Computed values

Task: estimate the r2SCAN with HSE06 band edges result for Co_Cu in CaCuAs in P6₃/mmc (remark: further charges may be stable).
Answer: acceptor ionization energy (−1/0) 0.35 eV and Ec − ε(−1/0) 0.16 eV

Q: What does r²SCAN give for Cu3Au-type NiPt₃(110) surface (half a plane of NiPt termination above 2 Pt)?
A: The specific surface energy is 2.05 J m⁻².

Q: What does HSE06 give for the (011) surface of La2NCl3 in Ibam (ending in La over Cl, from the bulk band edges)?
A: The conduction band minimum below the vacuum level is 0.96 eV.

Task: estimate the HSE06 result for Ba₃Y₂O₆(001) surface in I4/mmm (O termination above Ba, from the bulk band edges).
Answer: ionization energy 4.99 eV

Task: estimate the PBE0 result for B_N–Be_B in h-BN (remark: B_N–Be_B(+1) may not be converged; B_N(+1) may not be converged).
Answer: binding energy ((B_N-Be_B)⁺¹ from B_N⁺¹ + Be_B⁰, positive if bound) 3.49 eV

Q: What does r²SCAN give for Ba₃CaBi₂O₉(10-10) surface in P-3m1 (half a plane of O termination above BaBiO, 2 O and BaCaO, from the bulk band edges)?
A: The ionization energy is 5.28 eV.

Q: What does r2SCAN+rVV10 give for Ba₃MoN₃(10-11) surface in P6₃/m (Ba termination above Ba and N)?
A: The specific surface energy is 0.78 J m⁻².

Task: estimate the r²SCAN result for Zn₃Mo₂O₉ in P2₁/m.
Answer: closest Mo–O contact distance 1.75 Å and closest Zn–O contact distance 1.94 Å

Task: estimate the HSE06 result for SnSb₂Te₄ in R-3m.
Answer: computed single-layer band gap 0.88 eV

Q: What does r²SCAN give for interstitial C next to interstitial C in 4H-SiC in P63mc?
A: The binding energy ((Cᵢ-Cᵢ)⁺² from Cᵢ⁺¹ + Cᵢ⁺¹, positive if bound) is 3.20 eV, the binding energy ((Cᵢ-Cᵢ)⁺¹ from Cᵢ⁰ + Cᵢ⁺¹, positive if bound) is 4.31 eV and the binding energy ((Cᵢ-Cᵢ)⁰ from Cᵢ⁰ + Cᵢ⁰, positive if bound) is 4.94 eV.

Q: What does r2SCAN+U give for KV(SO₄)₂(100) surface in C2/m (O termination above O, from the bulk band edges)?
A: The conduction band minimum below the vacuum level is 5.76 eV.

Q: What does r²SCAN give for Y₄Pd₃Ge(011) surface in Pmm2 (Y termination above Pd, Pd, Y, Y and Ge)?
A: The WF is 3.59 eV.